First-principles data

## Ti2V2C3 (C2/m)
PBEsol results
bulk modulus B: 218 GPa

## LaLuO2 (R-3m)
r2SCAN results
bulk modulus B: 130 GPa

## TiSn2O4 (P42/mbc)
HSEsol results
magnetic moment per atom: 0.00 Bohr magnetons per atom

## Hf4BN2 (R-3m)
PBEsol results
average volume per atom: 13.7 Å3/atom

## CdGa10O16(10-11) surface (R3m)
r2SCAN results
remark: may be polar
surface energy per unit area: 1.22 J/m2

## Co3Sn5Ge (C2/m)
r2SCAN results
average vacancy-set energy: 1.45 eV

## Al26BP27 (F-43m)
B3LYP results
average volume per atom: 20.6 Å3/atom

## HgCdTeS (R3m), Cu interstitial
a hydrogen-like model (on r2SCAN+rVV10's band mass) results
remark: a hydrogen-like estimate
donor ionisation energy (EC − ED): 0.01 eV
min(ET − EV, EC − ET) for the deepest defect level: 0.01 eV

## La2Pt2O7 (Fd-3m)
r2SCAN results
shear modulus of elasticity: 78 GPa
Young's modulus (Y): 206 GPa

## La2MgSnO6 (P21/c)
r2SCAN results
average volume per atom: 13.0 Å3/atom

## BaPdGa (P213)
r2SCAN results
calculated density: 6.36 g/cm3
decomposition energy ΔEd (compound minus competing phases): -33 meV/atom
energy of cohesion: 3.70 eV/atom
DOS at the Fermi level: 0.64 per eV per atom

## Ag2GaBS4 (I-4)
r2SCANh results
computed min. direct gap: 2.95 eV
computed SOC-corrected band gap: 2.80 eV
calculated density: 4.70 g/cm3
decomposition energy ΔEd (compound minus competing phases): 22 meV/atom

## HfCuGeAs (P4/nmm)
r2SCAN results
calculated density: 9.92 g/cm3
decomposition energy ΔEd (compound minus competing phases): 15 meV/atom
energy of cohesion: 4.83 eV/atom
DOS at the Fermi level: 0.13 per eV per atom

## YScSb (P4/nmm)
r2SCAN results
remark: the magnetic order is undecided
magnetic moment per atom: 0.12 Bohr magnetons per atom

## BaAg4Ga2(310) surface (I4/mmm)
r2SCAN results
surface energy per unit area: 0.51 J/m2

## Fe4Ir3(11-1) surface (C2/m)
r2SCAN results
E_vac − EF: 4.24 eV